hydroxylated monoclinic HfO2(-111) surface (2.3 terminal OH/nm², 2.3 bridging OH/nm²), N atom (in C6H19N3OTa; bonded to 2 C and Ta; accepting an H bond from O; one of 2 alike) of the adsorbed product of the step O-Ta(NMe2)4* + H2O → O-Ta(NMe2)3(OH)* + HNMe2 (earlier: Ta(NMe2)5 binds at O-H and loses NMe2 as HNMe2), coverage 0.76 × 10¹⁴ cm⁻²
functional: PBEsol ΔSCF on r²SCAN+rVV10 geometries
remark: not checked against measurements; the product may have lower forms
core-level N 1s binding-energy shift (relative to N bonded to 2 C and Ta in gaseous Ta(NMe2)5, a mean over 5 such atoms): 0.21 eV